Compound, Space group, System, Method, Result
SrCaNCl, R3m, -, HSE06 hybrid DFT, calculated lowest direct band-gap energy E_dir 3.184 eV
Rb2Li2SiO4, C2/m, -, DD-RSH-CAM, calculated lowest direct band-gap energy E_dir 7.590 eV
TlHF2, R-3m, "uniaxial strain ∥ [0001]: +1%, transverse dimensions constant", GLLB-SC, calculated lowest direct band-gap energy E_dir 7.961 eV
Mg3Zn4O7, R3m, under biaxial strain of +3% in the (0001) plane, AM05, calculated lowest direct band-gap energy E_dir 1.393 eV
InAu2AsS4, P1, lattice fixed to that of InAu2AsSe4, HSE06 hybrid DFT, calculated lowest direct band-gap energy E_dir 2.285 eV
CdZn3Te4, R3m, -, HSE06 hybrid DFT, calculated lowest direct band-gap energy E_dir 1.829 eV
Cs2HgPo2, C2/m, "uniaxial strain ∥ [001]: +1.5%, transverse dimensions constant", B1WC, calculated lowest direct band-gap energy E_dir 1.956 eV
SrCa3Ge2O8, Pm, -, HSE06 hybrid DFT, calculated lowest direct band-gap energy E_dir 4.598 eV
Bi2Se2IBr, Pm, "+2.4% uniaxial strain along [001], other dimensions held", TASK, calculated lowest direct band-gap energy E_dir 2.650 eV
Ga3BP3As, Amm2, on the lattice of Ga3BP3Sb, rev-vdW-DF2, calculated lowest direct band-gap energy E_dir 0.709 eV
ZnAlBO4, I-4, P = 4 GPa, HSE06 hybrid DFT, calculated lowest direct band-gap energy E_dir 6.449 eV
BeHgGeS4, I-4, -, mBJ, calculated lowest direct band-gap energy E_dir 2.612 eV
AuBiS2, R-3m, under biaxial strain of +1.5% in the (0001) plane, HSE06 hybrid DFT, calculated lowest direct band-gap energy E_dir 2.213 eV; strain energy 2.145 meV atom⁻¹; avg. in-plane stress (+ = tension) 0.787 GPa
InAl3NAs3, P3m1, -, LC-ωPBE, calculated lowest direct band-gap energy E_dir 3.850 eV
GaAl3P3Sb, Cm, at 2 GPa, HSE06 hybrid DFT, calculated lowest direct band-gap energy E_dir 1.084 eV
ordered Sc0.8Al0.2N, Immm, -, HSE06 hybrid DFT, calculated lowest direct band-gap energy E_dir 1.827 eV